DFT results

Q: What does SCAN give for MgZnO2 (P3m1) (remark: doubtful: it includes the strain energy of another functional's geometry)?
A: The relative energy vs. the P4/mmm polymorph is -0.37 meV atom⁻¹.